{"formula": "AB-type thermal ALD of Rh on Rh(211) (A = [RhCl(CO)2]2, B = H2O)", "case": "doses: 10 Pa for 2 s then 100 Pa for 10 s, with 5 s purges", "xc": "a mean-field microkinetic model on r2SCAN+rVV10//rev-vdW-DF2 (worse than guessing on published processes)", "remark": "this model missed its lab check; every site acts as a step edge in the model; the model has no sink for the precursor's carbon, so any that stays limits growth; the slab's lower magnetic state isn't used; self-limited growth; growth may be false, as it's under a layer whose volatility is assumed", "net growth per cycle of rhodium at a deposition temperature of 200 °C [atoms/nm²]": 1.1}
{"formula": "bare Mo(110) surface", "case": "ordered monolayer of the sulfonic acid C4H10O3S (R-SO3H → RSO3* + ½ H2, R = butyl), areal density 3.58 nm⁻², 1-molecule supercell", "xc": "optB88-vdW on rev-vdW-DF2 geometries", "remark": "not checked against measurements; noisy by about 0.05 eV", "work function of the unfunctionalized surface [eV]": 4.85}
{"formula": "a-GaZnO (Ga:Zn = 5:1)", "case": "O atom (bonded to 3 Ga; 3.42 Å from the defect) at an O vacancy holding two H (charge +2; as one H on metal and a hydroxyl; the missing O was bonded to 2 Ga and 2 Zn; nearest metals Ga at 1.8 Å, Zn at 2.2 Å, Ga at 2.3 Å, Zn at 2.5 Å and Ga at 3.2 Å)", "xc": "DFT (r2SCAN)", "remark": "such values missed their lab check; a learned potential made the glass", "¹⁷O C_Q [MHz]": 6.07, "electric field gradient asymmetry parameter": 0.57}
{"formula": "gaseous OsF", "case": "name: osmium monofluoride", "xc": "binary-encounter-Bethe (BEB) theory on Hartree-Fock orbitals with an ωB97M-V threshold", "remark": "not checked against measurements; its ionization threshold is unsure; Hartree-Fock's electronic state may differ from DFT's", "total electron impact ionisation cross-section at 10 eV [Å²]": 0.151, "total electron impact ionisation cross-section at 12 eV [Å²]": 0.569, "total electron impact ionisation cross-section at 15 eV [Å²]": 1.38, "total electron impact ionisation cross-section at 20 eV [Å²]": 2.68, "total electron impact ionisation cross-section at 30 eV [Å²]": 4.52, "total electron impact ionisation cross-section at 50 eV [Å²]": 5.93}
{"formula": "amorphous Al2O3 on amorphous InGaZnO4", "case": "In atom (bonded to 4 O at 2.02 to 2.14 Å; 3.1 Å from the defect's centre; 0.7 Å into the amorphous InGaZnO4 from the interface) at an O vacancy with added N (charge +3; spin moment 2 μB; 2.7 Å into the amorphous InGaZnO4 from the interface) in a stack", "xc": "HSE06 ΔSCF", "remark": "atoms' shifts narrowly missed their lab check; one small model of the interface; the mean of any spin-split line; includes a wider rearrangement of the stack; atoms move off their sites", "ΔE_B(In 3d) referenced to the average line position inside the a-InGaZnO4 layer without the defect [eV]": 1.56}
{"formula": "GaN:Mg,Ti (4.17 and 4.17 cat%, respectively), layered hexagonal structure with the layers fixed flat", "case": "zero pressure, one Ga44Mg2Ti2N48 SQS", "xc": "DFT (r2SCAN)", "remark": "not checked against measurements", "energy above the wurtzite phase [meV per formula unit]": 430.9}
{"formula": "intermediate in the aqueous cleavage of the Si-Si bond of SiH2(SiH3)-SiH3 (a cluster model of silicon) by NH3", "case": "3 further explicit waters, etchant at 1 mol/L, direct path with no adduct; at this point: with the bond broken and a new group on the center", "xc": "B3LYP-D4/C-PCM", "Si-Si bond distance (bond to the leaving group) [Å]": 3.987, "length of the new Si-N bond [Å]": 1.837, "angle between the newly formed bond and the leaving-group bond [°]": 93}
{"formula": "clean Ru(0001) surface", "case": "reaction Hacac → acac* + H* (by O-H scission; Hacac = acetylacetone (enol)), A = 1.01 nm² per cell", "xc": "r2SCAN+rVV10", "d_TS(O–H) of the bond cleaved in the reaction [Å]": 1.35, "lower bound on the imaginary frequency along the reaction coordinate at the transition state [cm-1]": 1346}
{"formula": "MoSi2", "sg": "I4/mmm", "case": "free-standing 0.59 nm thick (101) film, 6 atomic layers, both faces Si-terminated and cut 0.99 Å above the next Mo layer, with 7.4 Cl atoms/nm² adsorbed in an ordered layer on the top face, 300 K, current along [1-1-1]", "xc": "RPBE on rescaled r2SCAN geometries", "remark": "not checked against measurements; the adsorbed atoms are so close that they probably repel and overlap", "width-normalized ballistic conductance [G₀/nm]": 2.67, "ballistic conductance per unit area [×10¹⁵ S/m²]": 0.346, "ballistic G/A as a fraction of the bulk value": 2.38, "electrical conductivity normalized to the bulk value for the same constant relaxation time": 1.46, "ballistic conductance ratio G/G_clean (same crystallographic direction)": 0.582}
{"formula": "a shorted capacitor of wurtzite AlN (0001) between Si-ended CoSi2(001) electrodes", "case": "8 cation planes thick, fluorite-type CoSi2 strained to fit the film, abrupt single-domain model", "xc": "RPBE on r2SCAN+rVV10 geometries", "remark": "the same calculation in r2SCAN+rVV10 missed its lab check; an electrode reconstructed; includes any change in the interface's bonding", "Φ_n(P away from electrode) − Φ_n(P toward electrode) [eV]": -1.10}
{"formula": "In in place of one Ni atom 0.7 Å below the Ni-terminated δ-Ni2Si(100) surface", "case": "axes b < a < c, In relaxes off the site", "xc": "r2SCAN+rVV10 on rescaled rev-vdW-DF2 geometries", "remark": "the same calculation in rev-vdW-DF2 missed its lab check on pure metals; reference state: a host atom moved far off its site", "segregation energy E_seg with respect to the same type of site at a depth of 3.8 Å (negative if this site is favoured) [eV]": -2.58}
{"formula": "amorphous In-Ga-Zn-O (In:Ga:Zn = 2:3:1)", "case": "Ga atom (bonded to 4 O at 1.83 to 1.86 Å) (the lower in coupling of 2 such), undefected host, quenched structure no. 1", "xc": "DFT (r2SCAN)", "remark": "such values missed their lab check; a learned potential made the glass", "⁷¹Ga NMR quadrupolar coupling parameter C_Q [MHz]": -17.1, "electric field gradient asymmetry parameter": 0.81}